Simulation summary

Formula; Space group; Method; Refractive index anisotropy (Δn); Refractive index; observed
TiW2O8; Cm; r2SCAN+U, of the electrons alone, at long wavelengths; 0.103; 2.216; -
orthorhombic calcium titanium trioxide; Pnma, no. 62; r2SCAN, of the electrons alone, at long wavelengths; 0.014; 2.375; size of the birefringence = 0.017 (perovskite, at 589 nm), refractive index = 2.38 (perovskite, at 589 nm, mean index)
KHI2; P21/m, no. 11; r2SCANh, of the electrons alone, at long wavelengths; 0.412; 1.719; -
LuHgF5; C2/c, no. 15; PBE0, of the electrons alone, at long wavelengths; 0.047; 1.484; -
Mg2Si5O12; C222, no. 21; r2SCAN, of the electrons alone, at long wavelengths; 0.018; 1.511; -
CaHg3Ti4O12; R3, no. 146; r2SCANh, of the electrons alone, at long wavelengths; 0.038; 2.499; -
InSbSe3; Pnma, no. 62; r2SCAN, of the electrons alone, at long wavelengths; 0.377; 3.261; -
YWN3; C2/c, no. 15; HSE06, of the electrons alone, at long wavelengths; 0.156; 2.450; -
MgCd3Si4P8; P1, no. 1; HSEsol, of the electrons alone, at long wavelengths; 0.041; 2.941; -
N-diniobium pentoxide; C2/m, no. 12; HSE06, of the electrons alone, at long wavelengths; 0.098; 2.115; Nb2O5 (B, C2/c): refractive index = 2.64 (at 632.8 nm)
BeAl3As3Te; Pmn21, no. 31; HSEsol, of the electrons alone, at long wavelengths; 0.073; 2.838; -
Zr2TiO6; P42/mnm; HSE06, of the electrons alone, at long wavelengths; 0.134; 2.198; -
Ba2Mg(BO3)2; R-3m, no. 166; r2SCAN0, of the electrons alone, at long wavelengths; 0.100; 1.754; -
calcium yttrium aluminate (CaYAlO4); I4mm, no. 107; r2SCAN, of the electrons alone, at long wavelengths; 0.032; 1.953; CaYAlO4 (I4/mmm): refractive index = 1.9077 (at 589 nm, middle principal value)
Mg2Ga2(CN2)5; C2/m; r2SCANh, of the electrons alone, at long wavelengths; 0.594; 1.918; -
V7SbO20; P1; r2SCAN, of the electrons alone, at long wavelengths; 0.277; 2.359; -